Calculated properties

compound & symmetry & experimental value & functional & result \\
\hline
Ti$_{2}$Mn & I4/mmm & - & r²SCAN & site-projected magnetic moment of Ti 0.59 μB; site-projected magnetic moment of Mn -0.62 μB \\
Mn$_{3}$Si (trimanganese silicide) & Pmmn & - & r²SCAN & site-projected magnetic moment of Si -0.08 μB \\
CoRh$_{6}$Pt$_{2}$ & C2/m & - & r²SCAN & site-projected magnetic moment of Co 2.31 μB; site-projected magnetic moment of Pt 0.15 μB \\
Sr$_{2}$NiF$_{6}$ & P4$_{2}$/mnm & - & r²SCAN+U & site-projected magnetic moment of Ni 1.77 μB \\
LiAmO$_{2}$ & Pnma & - & r²SCAN & site-projected magnetic moment of Am 5.37 μB \\
Nb4Co2N & Fd-3m & - & r²SCAN & site-projected magnetic moment of Co 1.41 μB \\
CoPa$_{4}$O$_{10}$ & I4/m & - & r²SCAN+U & site-projected magnetic moment of Co 2.68 μB; site-projected magnetic moment of Pa -0.37 μB \\
TiTaCo & Fddd & - & r²SCAN & site-projected magnetic moment of Ti 0.34 μB; site-projected magnetic moment of Ta -0.08 μB; site-projected magnetic moment of Co -0.07 μB \\
La$_{6}$In$_{2}$Sb & P$\bar{6}$2m & - & r²SCAN & site-projected magnetic moment of In -0.10 μB \\
Li2NpSnBr8 & P-1 & - & r²SCAN+rVV10 & site-projected magnetic moment of Np 2.98 μB \\
Fe$_{3}$Pt & Pm$\bar{3}$n & Fe3Pt (Cu3Au type, Pm-3m): ordered moment = 2.7 μB (for Fe, 4.2 K, atomically ordered), ordered moment = 0.5 μB (for Pt, 4.2 K, atomically ordered) & r²SCAN & site-projected magnetic moment of Fe 3.05 μB; site-projected magnetic moment of Pt 0.51 μB \\
MoCl$_{5}$ (molybdenum(V) chloride) & P$\bar{1}$ & - & r²SCAN+U+rVV10 & site-projected magnetic moment of Mo 0.77 μB \\
Ti$_{5}$NbCo$_{6}$ & Immm & - & r²SCAN & site-projected magnetic moment of Nb 0.20 μB \\
RaCo$_{2}$(AsO$_{4}$)$_{2}$ & R$\bar{3}$ & - & r²SCAN+U & site-projected magnetic moment of Co 2.62 μB \\
Y$_{2}$VZnN & P4/mmm & - & r²SCAN & site-projected magnetic moment of V 1.50 μB; site-projected magnetic moment of Zn -0.10 μB; site-projected magnetic moment of N -0.14 μB \\
Ni$_{5}$CoSe$_{8}$ & F$\bar{4}$3m & - & r²SCAN & site-projected magnetic moment of Co 1.84 μB \\